Simulation summary

| crystal | space group | theory | bulk modulus [GPa] | observed |
|---|---|---|---|---|
| cubic ZrN | - | GGA-PBE | 250 | bulk modulus 248 GPa |
| tetragonal Mg₂CuZnO₄ | P4mm | MACE-MPA-0 (machine-learned potential) | 160 | - |
| monoclinic Li₂ScBiS₄ | C2/m | PET-MAD-S 1.6+D3(BJ) (machine-learned potential) | 51 | - |
| cubic Ru₃Sb | Pm3̄m | r²SCAN | 253 | - |